First-principles data

α-cristobalite SiO₂ (101) with silanol number αOH = 4.9 nm⁻² (single silanols), N atom (in C11H24N3Zr; bonded to H, 2 C and Zr; donating an H bond to O) of reacted ZrCp(NMe2)3 (turned into C11H24N3Zr (with H from the slab, on O)), θ = 0.61 nm⁻²
functional: r2SCAN ΔSCF on r2SCAN+rVV10 geometries
remark: not checked against measurements; other products may be lower
N 1s binding energy shift with respect to N bound to 2 C and one Zr in gas-phase CpZr(NMe2)3: 2.78 eV
initial-state part of the N 1s shift (relative to N bonded to 2 C and Zr in gaseous ZrCp(NMe2)3): 2.67 eV
final-state (screening) part of the N 1s shift (relative to N bonded to 2 C and Zr in gaseous ZrCp(NMe2)3): 0.11 eV